First-principles data

We ran transition-state theory on r²SCAN+rVV10 on the reaction SiH3* + H* → SiH2* + H2(g) (elimination from an adsorbed fragment; the group's H leaves with the other site's H) at neighbouring atoms of two dimers in one row (Ge-SiH3 and Ge-H) on otherwise hydrogen-covered germanium (001)-(2×1) surface (2.56 nm² cell) (remark: not checked against measurements) and found that its log10 of the rate constant of crossing the barrier in s⁻¹ (300 °C) is -5.6, its log10 of the rate constant of crossing the barrier in s⁻¹ (400 °C) is -2.5 and its log10 of the rate constant of crossing the barrier in s⁻¹ (500 °C) is -0.2.
We ran transition-state theory on ωB97M-V//r²SCAN+rVV10 on the reaction O-Mn(C5H5)* + NH3 → O-Mn(NH2)* + CpH (co-reactant's ligand exchange; following O-H* + MnCp2 → O-Mn(C5H5)* + CpH; the grafted Mn is bonded to one O and one OH of the surface) on SiO2(101) surface (α-cristobalite) bearing 4.9 OH/nm² as single silanols (1.63 nm² cell) (remark: r2SCAN+rVV10 missed its lab check on barriers; the products lie above the transition state; the reference surface isn't in its lowest form) and found that its log10 of the rate constant of crossing the barrier in s⁻¹ (from the adsorbed state, 400 °C) is 1.3.
When the reaction N-H* + Ge(OEt)4 → N-Ge(OEt)3* + EtOH (first ligand exchange) on β-Si3N4(0001) with 6.0 NH2 and 6.0 NH per nm² (1.50 nm² cell) is calculated with transition-state theory on rev-vdW-DF2//r²SCAN+rVV10 (remark: r2SCAN+rVV10 missed its lab check on barriers), the log10 of the rate constant of crossing the barrier in s⁻¹ (from the adsorbed state, 100 °C) is 7.6, the log10 of the rate constant of crossing the barrier in s⁻¹ (from the adsorbed state, 200 °C) is 8.7, the log10 of the rate constant of crossing the barrier in s⁻¹ (from the adsorbed state, 300 °C) is 9.5 and the log10 of the rate constant of crossing the barrier in s⁻¹ (from the adsorbed state, 400 °C) is 10.0.
We ran transition-state theory on RPBE//r²SCAN+rVV10 on the reaction H2O → OH* + H* (dissociative adsorption) on pristine InP(110) surface (1.47 nm² cell) (remark: r2SCAN+rVV10 missed its lab check on barriers) and found that its log10 of the rate constant of crossing the barrier in s⁻¹ (from the adsorbed state, 300 °C) is 1.2 and its log10 of the rate constant of crossing the barrier in s⁻¹ (from the adsorbed state, 400 °C) is 2.9.
We ran transition-state theory on RPBE//r²SCAN+rVV10 on the reaction Sn (adatom) + Si (top layer) → Sn (top layer) + Si (adatom) (an adatom's exchange into the top layer) on adsorbate-free Si0.5Ge0.5(001)-(2×1) with its in-plane lattice constrained to that of Si (−2.0%) (2.36 nm² cell) (remark: not checked against measurements; a structure isn't fully relaxed; one random arrangement of the alloy) and found that its log10 of the rate constant of crossing the barrier in s⁻¹ (400 °C) is 1.4, its log10 of the rate constant of crossing the barrier in s⁻¹ (600 °C) is 4.0, its log10 of the rate constant of crossing the barrier in s⁻¹ (800 °C) is 5.6 and its log10 of the rate constant of crossing the barrier in s⁻¹ (1000 °C) is 6.8.
We ran transition-state theory on HSE06-D3(BJ)//r²SCAN+rVV10 on the reaction O-H* + ZrI4 → O-ZrI3* + HI (first ligand exchange) on hydroxylated m-HfO2(-111) with 2.3 terminal and 2.3 bridging OH per nm² (1.31 nm² cell) (remark: r2SCAN+rVV10 missed its lab check on barriers; other bonds change too) and found that its log10 of the rate constant of crossing the barrier in s⁻¹ (from the start of the path, 100 °C) is -3.3, its log10 of the rate constant of crossing the barrier in s⁻¹ (from the start of the path, 200 °C) is 0.0, its log10 of the rate constant of crossing the barrier in s⁻¹ (from the start of the path, 300 °C) is 2.1 and its log10 of the rate constant of crossing the barrier in s⁻¹ (from the start of the path, 400 °C) is 3.7.
We ran transition-state theory on rev-vdW-DF2//r²SCAN+rVV10 on the reaction Si-H* + InMe2(dmp) → Si-InMe(dmp)* + CH4 (ligand exchange on a hydrogen-ended surface; dmp = 3-dimethylaminopropyl) on (2×1) dimer reconstruction of silicon (100) bearing one chemisorbed hydrogen atom on each dimer atom (1.18 nm² cell) (remark: not checked against measurements) and found that its log10 of the rate constant of crossing the barrier in s⁻¹ (from the adsorbed state, 100 °C) is -2.7, its log10 of the rate constant of crossing the barrier in s⁻¹ (from the adsorbed state, 200 °C) is 0.6, its log10 of the rate constant of crossing the barrier in s⁻¹ (from the adsorbed state, 300 °C) is 2.8 and its log10 of the rate constant of crossing the barrier in s⁻¹ (from the adsorbed state, 400 °C) is 4.3.
When the reaction Ga(C2H5)3(g) → Ga(C2H5)2* + C2H5* (dissociative adsorption; Ga(C2H5)2 goes to the N atom and C2H5 to the In atom) at two bonded surface atoms (bare In and bare N) on clean InN(10-10) surface (1.61 nm² cell) is calculated with transition-state theory on rev-vdW-DF2//r²SCAN+rVV10 (remark: r2SCAN+rVV10 missed its lab check on barriers), the log10 of the rate constant of crossing the barrier in s⁻¹ (from the adsorbed state, 400 °C) is 11.8, the log10 of the rate constant of crossing the barrier in s⁻¹ (from the adsorbed state, 550 °C) is 11.9 and the log10 of the rate constant of crossing the barrier in s⁻¹ (from the adsorbed state, 700 °C) is 12.0.
When the ligand transfer F* + AlCl(CH3)2 → CH3* + AlFCl(CH3), which hands CH3 to a top La atom (originally bonded to 9 F; already with 2 CH3 in place of as many F) on LaF3 (0001) surface (1.33 nm² cell) is calculated with transition-state theory on r²SCAN+rVV10 (remark: this method missed its lab check on barriers; a higher saddle may lie on the way; the products lie above the transition state), the log10 of the rate constant of crossing the barrier in s⁻¹ (from the adsorbed state, 150 °C) is -12.3, the log10 of the rate constant of crossing the barrier in s⁻¹ (from the adsorbed state, 250 °C) is -7.6 and the log10 of the rate constant of crossing the barrier in s⁻¹ (from the adsorbed state, 350 °C) is -4.4.
When the etch step *Ru + *F → RuF(g) (the Ru is an adatom, and takes F from the terrace) on RuAl(110) bearing 1.0 F per nm² on the terrace (1.00 nm² cell) is calculated with transition-state theory on rev-vdW-DF2//r²SCAN+rVV10 (remark: not checked against measurements; its electronic state is in doubt; r2SCAN+rVV10's magnetism here may be an artefact; the products lie above the transition state), the log10 of the rate constant of crossing the barrier in s⁻¹ (25 °C) is 9.8, the log10 of the rate constant of crossing the barrier in s⁻¹ (250 °C) is 11.0 and the log10 of the rate constant of crossing the barrier in s⁻¹ (600 °C) is 11.6.
When the etch step *RuO3 + *O → RuO4(g) (the Ru is an adatom, and takes O from the terrace) on Ru(10-10) whose terrace holds 1.1 O atoms per nm² (0.92 nm² cell) is calculated with transition-state theory on r²SCAN+rVV10 (remark: not checked against measurements; a higher saddle may lie on the way; r2SCAN+rVV10's magnetism here may be an artefact; the products lie above the transition state; the saddle may be that of another motion), the log10 of the rate constant of crossing the barrier in s⁻¹ (25 °C) is 1.4, the log10 of the rate constant of crossing the barrier in s⁻¹ (250 °C) is 6.3 and the log10 of the rate constant of crossing the barrier in s⁻¹ (600 °C) is 8.9.
We ran transition-state theory on r²SCAN+rVV10 on the reaction O-TaCl4* + H2O → O-TaCl3(OH)* + HCl (co-reactant's ligand exchange; following O-H* + TaCl5 → O-TaCl4* + HCl; the grafted Ta is bonded to one O and two OH of the surface) on hydroxylated Al2O3(0001) of the α phase, with 15.3 bridging OH groups per nm² (1.37 nm² cell) (remark: this method missed its lab check on barriers; a higher saddle may lie on the way; a lower path may exist) and found that its log10 of the rate constant of crossing the barrier in s⁻¹ (from the adsorbed state, 300 °C) is 4.0 and its log10 of the rate constant of crossing the barrier in s⁻¹ (from the adsorbed state, 400 °C) is 5.1.